DFT results

Calculations on Si on C's site near the interface of nitrided SiO2 on the polar faces of 4H-SiC (0.7 Å into the 4H-SiC from interface 1, the Si face, (0001), of 4H-SiC against nitrided SiO2, at a site bonded to 4 Si) with HISS (remark: one site in one model; includes a wider rearrangement of the stack; the same calculation in HSE06 missed its lab check) yield a (+2/+1) charge transition level above the VBM of 4H-SiC of 0.21 eV and a (+1/0) charge transition level above the VBM of 4H-SiC of 1.79 eV.